DFT results

monoclinic InZnPbBr5 [C2/c] by r2SCAN+rVV10 -> calculated direct band gap with SOC 2.78 eV
CsCoF6 [C2/m] by r2SCAN+U -> hole effective mass at 7° from the a axis 26 m₀, m_h* (∥ b) 46 m₀
rhombohedral CdLi2GeBr6 [R3] by r2SCAN+rVV10 -> energy above hull (E_hull) 33 meV atom⁻¹, cohesion energy 2.90 eV atom⁻¹, crystal density 4.40 g cm⁻³
tetragonal PdNi2Sc3 [P4/mmm] by r2SCAN -> cell volume per atom 16.3 A^3/atom
cubic SnHfF6 [Fm-3m], 119Sn nuclear gamma resonance (NGR) spectrum by r2SCAN -> Sn Mössbauer isomer shift with respect to CaSnO3 or SnO2 4.72 mm/s, Sn quadrupole splitting 0.00 mm/s
monoclinic InRuZr2 [P2/m] by r2SCAN -> magnitude of e²qQ/h at the Ru site 77.6 MHz, highest pure quadrupole resonance frequency of ruthenium 22.9 MHz, V_zz at the In nucleus -8.11 ×10²¹ V/m², η of the EFG at In 0.03, magnitude of e²qQ/h at the In site 151 MHz, highest pure quadrupole resonance frequency of indium 25.2 MHz
monoclinic SnZrLi2Se4 [P2/m] by r2SCAN -> ΔE_f -1.22 eV atom⁻¹
tetragonal MnNa4Cl6F [I-4m2] by r2SCAN+U+rVV10 -> effective mass of conduction electrons within the a–b plane 5.6 m₀, m_e* along c 1.7 m₀
monoclinic K5RbBr6 [C2/m] by r2SCAN+rVV10 -> second-order elastic constant C11 28.7 GPa, second-order elastic constant C12 9.1 GPa, second-order elastic constant C13 14.1 GPa, second-order elastic constant C22 28.7 GPa, second-order elastic constant C23 14.0 GPa, second-order elastic constant C33 23.6 GPa
tetragonal Au4Sb [I4/m] by r2SCAN -> interband contribution to ε_2 at 3 eV 10, interband contribution to ε_2 at 5 eV 5.8
tetragonal Sr2NaSbO [P4/mmm] by r2SCAN+rVV10 -> effective mass of holes in the a–b plane 0.69 m₀, m*_h,∥c 0.083 m₀
orthorhombic GaAuCa2 [Amm2] by r2SCAN -> Fermi-level DOS projected onto Ca 3d orbitals (per eV per Ca atom) 0.67, Fermi-level DOS projected onto Au 5d orbitals (per eV per Au atom) 0.093, Fermi-level DOS projected onto Ga 4s orbitals (per eV per Ga atom) 0.030, Fermi-level DOS projected onto Ga 4p orbitals (per eV per Ga atom) 1.15
triclinic Cr2Ti3VP6O24 [P1] by r2SCAN+U -> Bader partial charge averaged over Cr sites 1.59 e, Bader partial charge averaged over Ti sites 2.38 e, Bader partial charge averaged over V sites 2.08 e, Bader partial charge averaged over P sites 3.91 e, Bader partial charge averaged over O sites -1.49 e
orthorhombic GaAuAg4 [Amm2] by r2SCAN -> resistivity–mean free path product along the worst axis 17.0 ×10⁻¹⁶ Ω m²
orthorhombic Cr2YTmO8 [F222] by r2SCAN+U -> total moment (4f moments not included) 2 μB per formula unit, non-4f contribution to the magnetisation 0.15 T
tetragonal ZnLi6O4 [P42/nmc] by r2SCAN -> B/G 1.44, longitudinal acoustic velocity 7.90 km s⁻¹, transverse speed of sound 4.74 km s⁻¹, average sound velocity 5.25 km s⁻¹, Debye temperature θ_D 756 K, theoretical minimum κ_L 2.3 W/(m·K)
orthorhombic BiN2F5 [Immm] by r2SCAN+rVV10 -> cell volume per atom 17.1 A^3/atom
monoclinic Sn3La7 [C2/m] by r2SCAN -> real part of the relative permittivity at 633 nm -2.6, imaginary relative permittivity (2nk) at 633 nm 21
Y3NiGa3Ge2 [P-62m] by r2SCAN -> wavelength of the dip in reflectivity 580 nm, reflectivity at the dip 49 %
monoclinic C13H18N2OS [Cc] by r2SCAN+rVV10 shifted to the HSE06 gap -> absorption threshold for vertical transitions at α = 1 μm⁻¹ 4.22 eV, calculated absorption threshold measured from the band-gap energy 0.05 eV, absorption threshold for vertical transitions at α = 10 μm⁻¹ 4.30 eV, absorption coefficient at 589 nm from direct transitions 0.00 per μm, ideal PCE at 0.5 μm absorber thickness (direct transitions only) 0.0 %
monoclinic NiSiO3 [C2/c] by r2SCAN+U -> m*_h,∥c 1.6 m₀, m_h* (∥ b) 3.4 m₀
hexagonal Ga3Pt2PdSc3 [P-62m] by r2SCAN -> interband contribution to ε_2 at 0.5 eV 22, interband contribution to ε_2 at 0.75 eV 24, interband contribution to ε_2 at 1 eV 19, interband contribution to ε_2 at 1.25 eV 26, interband contribution to ε_2 at 1.5 eV 23, interband contribution to ε_2 at 2 eV 25
tetragonal Ir5Rh2Mn [I4/mmm], 193Ir nuclear gamma resonance (NGR) spectrum by r2SCAN -> ⟨δ⟩ relative to Ir metal 0.44 mm/s
Au7Zn2Ga2 [Imm2] by r2SCAN -> mean interband ε″ (800–2500 nm) 48